At the r2SCAN meta-GGA level, Mg14ZrCu (space group P-6m2) shows a partial DOS of Zr 4d states at EF per eV and Zr atom of 1.56 and a partial DOS of Cu 3d states at EF per eV and Cu atom of 0.050.

At the r2SCAN meta-GGA level, CaYRh2As2 (space group P-3m1) (remark: metallic, and in good metals electrons carry most of the heat) shows a Pugh ratio (K/G) of 3.25, a vl of 4.60 km s⁻¹, a transverse sound velocity of 2.15 km s⁻¹, an average sound velocity of 2.42 km s⁻¹, a θ_Debye of 263 K and an amorphous limit of the lattice thermal conductivity of 0.66 W/m·K.

At the r2SCAN meta-GGA level, SrLaAg2 (space group Fm-3m) shows an ωp of 4.21 eV, an rms band velocity at the Fermi level of 4.89 ×10⁵ m/s and a product of electrical resistivity ρ and carrier mean free path λ of 14.3 ×10⁻¹⁶ Ω m².

According to r2SCAN meta-GGA, YTi4Co5 (space group P4/mmm) has a real relative permittivity (n² − k²) at 633 nm of 12 and an imaginary dielectric function ε2(633 nm) of 21.